We ran Boltzmann equation in PET-MAD, on a structure that the potential relaxed and DFT didn't on YN (yttrium mononitride) [Fm3̄m] (temperature: 300) and found that its average lattice thermal conductivity at 300 K from the Boltzmann transport equation with a machine-learned potential is 16.68 W/(m·K), its highest principal lattice thermal conductivity at 300 K from the Peierls–Boltzmann equation with a machine-learned force field is 16.68 W/(m·K), its lattice thermal conductivity along the least conductive direction at 300 K (BTE, machine-learned potential) is 16.68 W/(m·K), its ratio of κL along the most conductive direction to that along the least conductive at 300 K (Boltzmann transport, ML interatomic potential) is 1.00, its Tr(κL)/3 of the isotope-pure crystal at 300 K from the phonon Boltzmann equation with an ML interatomic potential is 16.68 W/(m·K) and its mean relative phonon linewidth at 300 K (BTE, machine-learning potential) is 1.96 %.